| Formula | Symmetry | Case | Method | Remark | CBM depth below vacuum [eV] |
|---|---|---|---|---|---|
| GeBiSbTe4 | R3m, rhombohedral | freestanding sheet, number of layers: 2 | rev-vdW-DF2 | doubtful | 4.35 |
| NiMgKO6I(11-20) | P312, trigonal | film thickness 10.4 Å | hybrid DFT (HSE06) | - | 5.22 |